First-principles data

According to HSE06 hybrid DFT, Ar in an interstitial position in monoclinic HfO2 (minimum-energy geometry along the jump path) (remark: not checked against measurements) has a lowest eigenvalue of the elastic dipole tensor in charge state 0 (positive for lattice expansion) of 11.9 eV, an intermediate eigenvalue of the elastic dipole tensor in charge state 0 (positive for lattice expansion) of 16.7 eV and a largest principal value of the elastic dipole tensor in charge state 0 (positive for lattice expansion) of 17.1 eV.